DFT results

SiO<sub>2</sub>/Si(001) interface with a nearby oxygen vacancy, 0.0 Å into the Si from interface 1, total charge 0, reaction: Si-Si + NH3 → Si-NH2 + H-Si | hybrid DFT (HSE06) (remark: one path at one site in one model; the bonds that change differ from those named; may include a change elsewhere in the stack; not checked against measurements) | E<sub>IS</sub> relative to neutral site + NH<sub>3</sub>(g): -0.06 eV | relative energy of the final state (zero: separated neutral site and NH<sub>3</sub> gas molecule): 0.52 eV
regular Si–O bond near the interface between amorphous SiO<sub>2</sub> and amorphous HfO<sub>2</sub> on top of it, 1.3 Å into the amorphous SiO2 from interface 1, total charge 0, reaction: among the atoms of Si-O + NH3, a step that breaks Hf-O, Hf-O, Si-O, Si-N and N-H and forms Si-N and O-H | DFT (r2SCAN) (remark: one path at one site in one model; may include a change elsewhere in the stack; not checked against measurements) | E<sub>IS</sub> relative to neutral site + NH<sub>3</sub>(g): 0.17 eV | relative energy of the final state (zero: separated neutral site and NH<sub>3</sub> gas molecule): 0.64 eV